First-principles data

La11Y5O24 (lanthanum yttrium oxide) in No. 5 / r2SCAN meta-GGA / polaron mass for holes 5.3 mₑ
CdBeSe2 (cadmium beryllium selenide) in No. 33 / r2SCAN meta-GGA / polaron mass for holes 0.96 mₑ